Calculated properties

## VKF6 (space group R-3m)
r²SCAN results
enthalpy of formation: -3.09 eV atom⁻¹

## Ru12Tl12O41 (space group I-4m2)
r²SCAN results
enthalpy of formation: -1.05 eV atom⁻¹

## Co2RhPt (space group P2/m)
r²SCAN results
enthalpy of formation: -0.07 eV atom⁻¹

## ε-Ni3N
r²SCAN results
enthalpy of formation: 0.03 eV atom⁻¹